Calculated properties

Calculations on molybdenum incorporated on the copper sublattice (Mo_Cu) in 3R β-CuCNS (space group R3m) (site fraction 1/8) with MS0 (remark: doubtful: it includes the strain energy of another functional's geometry) yield a ΔE_sub of 3.33 eV. Calculations on the (11-20) facet of rhombohedral Ni2CoIrSc4 (space group R-3m) (thickness t = 6.6 Å) with hybrid DFT (HSE06) yield a vacuum work function of 3.74 eV. With hybrid DFT (HSE06), we obtain for bismuth incorporated on the magnesium sublattice (Bi_Mg) (6-fold site) in tetragonal TiMg2O4 (site fraction 1/8) (remark: doubtful) a computed max. energy gap near EF of 1.687 eV. With PBEsol+DMFT, we obtain for tetragonal Au4MnHf (space group P4/mmm) a largest persistent d-electron local moment in the paramagnet of 3.905 Bohr magnetons and a largest equal-time local magnetic moment of any d shell of 3.991 Bohr magnetons. Calculations on orthorhombic Pd5Mo (space group Cmmm) with DFT (PBEsol) yield a Debye temperature from elastic constants of 376.6 K. Calculations on selenium incorporated on the nitrogen sublattice (Se_N) in orthorhombic AgCNS (space group Pnnm) (25% Se-doped) with r2SCAN+D3(BJ)-ATM yield a total magnetization of the cell of 1 Bohr magnetons and a highest spin magnetic moment among all atomic sites of 0.382 Bohr magnetons. With hybrid DFT (HSE06), we obtain for monoclinic BiAuMgTe3 (space group P21/m) a density of states within about 0.4 eV of the Fermi energy of 0.231 states/eV per atom. Calculations on zinc incorporated on the cobalt sublattice (Zn_Co) in tetragonal Al3Co2 (space group I4/mmm) (site fraction 1/10) with hybrid DFT (HSE06) yield a density of states within about 0.4 eV of the Fermi energy of 0.108 states/eV per atom, a degree of spin polarisation around EF of 57.02 %, a total magnetization of the cell of 8.004 Bohr magnetons and a highest spin magnetic moment among all atomic sites of 1.350 Bohr magnetons. With mTASK, we obtain for the (001) facet of monoclinic Pt2Mg5 (space group C2/c) (thickness t = 11.2 Å) a vacuum work function of 3.45 eV. With SOGGA, we obtain for trigonal AgScTe2 (space group P-3m1) (remark: doubtful: it includes the strain energy of another functional's geometry) a formation energy per atom of -0.73 eV per atom. Calculations on monoclinic AuAgO3 (space group Cc) with hybrid DFT (HSE06) yield a computed E_gap of 2.03 eV. Calculations on the (110) surface of Co5Pd (space group P4/mmm) (3.6 Å film) with DFT (r2SCAN) yield a vacuum work function of 4.62 eV.